First-principles data

| crystal | symmetry | method | remark | volume [Å³ per atom] |
|---|---|---|---|---|
| tetragonal RbMnS2 | I-4m2, #119 | PET-OMat-S (machine-learned potential) | not the ground state | 25.1 |
| Fe3As | Pm-3m | SOGGA | - | 11.5 |